DFT results

Ba<sub>3</sub>ZnP<sub>2</sub>S in P4/mmm, no. 123 | GGA-PBE | E<sub>form</sub>: -1.25 eV per atom
Mg₄TeSSe₂ in Pm | MACE-MPA-0 (machine-learned potential) | Voigt–Reuss–Hill shear modulus: 16.09 GPa | Hill-averaged Young's modulus: 43.02 GPa | ν<sub>H</sub>: 0.337 | longitudinal acoustic velocity (polycrystalline average): 4.604 km s⁻¹ | transverse acoustic velocity v<sub>T</sub> in polycrystalline form: 2.283 km s⁻¹ | elastic-constant Debye temperature T<sub>D</sub>: 251.5 K
WC-type NbN, under biaxial strain of -1.6% in the (10-10) plane | GGA-PBE | calculated VBM–CBM gap: 0.00 eV [lab value: unstrained NbN (phase not stated): band gap = 0 eV (a metal, no gap)]
LiGaS<sub>2</sub> in Fdd2, no. 43 | GGA-PBEsol | ρ<sub>calc</sub>: 2.909 g/cm³ | average distance from each atom to its closest neighbor: 2.329 Å [lab value: LiGaS2 (Pna21): density = 2.94 g/cm³ (calculated X-ray density)]